First-principles data

CsNaPb2I6 (R3) by r2SCAN+rVV10 → calculated least direct gap 2.45 eV, calculated band gap with spin-orbit coupling 1.30 eV
AcGaWO6 (P312) by r2SCAN meta-GGA → electrons per atom (filled shells, Ac 5f) 0.4, band centre from the valence band top (filled shells, Ac 5f) -2.04 eV, electrons per atom (filled shells, W 5d) 3.0, band centre from the valence band top (filled shells, W 5d) -4.05 eV, electrons per atom (filled shells, O 2p) 4.8, band centre from the valence band top (filled shells, O 2p) -2.07 eV
SrPt2AlSi (I-4m2) by r2SCAN meta-GGA → mean Bader charge (Sr) 1.42 e, mean Bader charge (Pt) -2.10 e, mean Bader charge (Al) 1.97 e, mean Bader charge (Si) 0.82 e
BaNiScSe3 (P-1) by r2SCAN+rVV10 → nearest neighbours (Ni–Ni) 2.35 Å, nearest neighbours (Ni–Se) 2.41 Å, nearest neighbours (Sc–Se) 2.66 Å, nearest neighbours (Ba–Se) 3.23 Å
Ti3RhC (Imma) by r2SCAN meta-GGA → field gradient Vzz (Rh) -4.37 ×10²¹ V/m², field gradient's asymmetry (Rh) 0.76, field gradient Vzz (C) -0.22 ×10²¹ V/m², field gradient's asymmetry (C) 0.61
PdSi3As2 (P1) by r2SCAN meta-GGA → shear modulus 64.1 GPa, Young's modulus 159 GPa, Poisson ratio 0.24, density 5.05 g/cm³, hydrostatic bulk modulus 102 GPa, universal anisotropy index 0.98
LaNi4Sb2 (P42/mnm) by r2SCAN meta-GGA → electrons per atom (filled shells, Sb 5s) 1.5, band centre from the Fermi level (filled shells, Sb 5s) -10.17 eV, electrons per atom (filled shells, Sb 5p) 3.6, band centre from the Fermi level (filled shells, Sb 5p) -3.78 eV
BiTiSbO6 (P-31c) by HSE06 hybrid DFT → calculated least direct gap 2.97 eV, calculated band gap with spin-orbit coupling 2.80 eV, calculated least direct gap with spin-orbit coupling 2.80 eV
SrCuAs2O7 (P21/c) by r2SCAN meta-GGA → distance to the next valence band of its spin 0.00 eV
CsCdAsO4 (P21/m) by HSE06 hybrid DFT → calculated band gap 4.38 eV
SnBF4 (P21/c) by r2SCAN meta-GGA → colour CIELAB (L*) 66, colour CIELAB (a*) -6, colour CIELAB (b*) -1, colour CIELAB (C*) 6
KEu(SO4)2·H2O (P21/c) by r2SCAN meta-GGA → volume 12.7 Å³/atom
BiAuSe (P3m1) by r2SCAN+rVV10 → permittivity at 633 nm (ε1) -22, permittivity at 633 nm (ε2) 39
K8Au2OSe (Cmmm) by r2SCAN meta-GGA → reflectance (450 nm) 22 %, reflectance (550 nm) 19 %, reflectance (633 nm) 11 %, reflectance (650 nm) 10 %
Cs4Ga2Se5 (P-1) by r2SCAN+rVV10 → mean Bader basin volume (Cs) 39.3 Å³, mean Bader basin volume (Ga) 14.5 Å³, mean Bader basin volume (Se) 40.7 Å³
FrAgF3 (I4/mcm) by r2SCAN shifted to the HSE06 gap → calculated onset above band gap 0.13 eV, onset of direct absorption at 10 per μm 2.50 eV, direct absorption at 589 nm 0.00 per μm, efficiency of an ideal solar cell 0.5 μm thick by direct absorption 16.9 %